Simulation summary

| Formula | Symmetry | Method | Lowest hole effective mass in any crystal direction [m_e] | Maximum eigenvalue of the hole effective-mass tensor [m_e] | Energy separation between the VBM and the opposite-spin valence band edge [eV] | Energy separation to the next band at the valence band maximum [eV] |
|---|---|---|---|---|---|---|
| MgCd2Se2S | Cmc21 | r²SCAN+rVV10 | 1.08 | 1.82 | 0.00 | 0.02 |
| SrCeN2 (strontium cerium nitride) | R-3m, #166 | r²SCAN+rVV10 | 0.99 | 1.26 | 0.00 | 0.06 |
| erbium chromite (ErCrO3) | Pnma, #62 | r²SCAN+U+rVV10 | 3.36 | 4.03 | 0.00 | 0.00 |
| La2MgNiO6 (lanthanum magnesium nickel oxide) | R-3, #148 | r²SCAN+U+rVV10 | 1.81 | 3.70 | 0.00 | 0.16 |
| ordered Na0.5Li0.5NiIO6 | P2, #3 | r²SCAN+U+rVV10 | 2.87 | 5.47 | 0.00 | 0.15 |
| Nb2F5 (niobium fluoride) | Im-3m, #229 | r²SCAN+rVV10 | 25.88 | 25.88 | 1.06 | 1.13 |
| SrTeS3 | Pna21 | r²SCAN+rVV10 | 0.44 | 0.61 | 0.00 | 0.45 |
| NaNiIO6 | P312 | r²SCAN+U+rVV10 | 5.09 | 6.74 | 0.00 | 0.07 |
| Zn2BeO3 (zinc beryllium oxide) | Imm2, #44 | DFT-r2SCAN | 0.57 | 16.51 | 0.00 | 0.20 |
| boron nitride (BN) | P63/mmc, #194 | r²SCAN+rVV10 | 0.74 | 1.48 | 0.00 | 0.79 |